First-principles data

DFT-PBEsol gives Zn2In2GaGe (P1) (-1.6% biaxial strain in the (001) plane) a density of states within about 0.2 eV of the Fermi level of 0.330 states/eV per atom, an energy relative to the unstrained cell of 3.825 meV/atom and a mean in-plane stress, positive in tension of -1.942 GPa.